water-solvated [Ce(C₄H₄O₆)(OH)(H₂O)₅] complex, distorted pentagonal bipyramidal, doublet, ligand bound by 1 carboxyl O, protonated at alcohol O ×2; ligand, in any protonation state: L-tartrate by ωB97M-V/SMD//B3LYP-D4 with no outer waters → q_IAO(Ce) 1.41 e, summed intrinsic-atomic-orbital charge over the L-tartrate ligand -1.48 e, IAO partial charge of the OH ligand -0.47 e, IAO charge per coordinated H2O (avg.) 0.11 e, net atomic charge of the most positive H from IAO population analysis 0.427 e, Nα − Nβ on Ce 1.01
aqueous [Ce(C4H5O6)(H2O)6]³⁺, dodecahedral, singlet, ligand bound by 1 alcohol O and 1 carboxyl O, protonated at alcohol O and carboxyl O ×2; ligand, in any protonation state: L-tartrate by ωB97M-V/SMD//B3LYP-D4 with no outer waters → q_IAO(Ce) 1.49 e, summed intrinsic-atomic-orbital charge over the L-tartrate ligand 0.15 e, IAO charge per coordinated H2O (avg.) 0.23 e, net atomic charge of the most positive H from IAO population analysis 0.441 e